Simulation summary

When an As_Si center (next to 3 Ge and 1 Si) in ordered Ge0.75Si0.25 (space group C2) (1 in 6) is calculated with r²SCAN, the a-axis length is 8.397 Å, the b-axis lattice constant is 8.358 Å, the lattice parameter c is 6.976 Å, the mean dopant–neighbour distance over the 4 closest atoms is 2.534 Å and the volumetric strain based on volume per atom is 1.208 %.